Computed values

Task: estimate the HSE06 result for Ca2BeN2 [I4/mmm].
Answer: calculated bandgap 2.0 eV

Task: estimate the HSE06 result for K4NiSn4 [P42/n].
Answer: calculated bandgap 0.6 eV

Q: What does HSE06 give for Cs2AuSb [Cmcm]?
A: The calculated bandgap is 1.7 eV.

Task: estimate the r2SCAN result for Li7CuF9 [P1].
Answer: calculated bandgap 1.7 eV

Q: What does HSE06 give for Ag3Au5S4 [P-1]?
A: The calculated bandgap is 1.8 eV.

Q: What does HSE06 give for Li2BaHfSi2O8 [C2/m]?
A: The calculated bandgap is 5.9 eV.

Q: What does r2SCAN+U give for Ba2Ni3F12 [P-1]?
A: The calculated bandgap is 0.6 eV.

Q: What does r2SCAN give for CuPdF6 [C2]?
A: The calculated bandgap is 0.1 eV.

Q: What does r2SCAN+U give for CsMnF4 [P4/n]?
A: The calculated bandgap is 2.0 eV.

Q: What does HSE06 give for CsMo3S3 [P63/m]?
A: The calculated bandgap is 0.0 eV.

Task: estimate the r2SCAN result for Ga2GeSe [I-42d].
Answer: calculated bandgap 0.8 eV

Q: What does HSE06 give for LiYGe [Pnma] (non-spin-polarized)?
A: The calculated bandgap is 0.0 eV.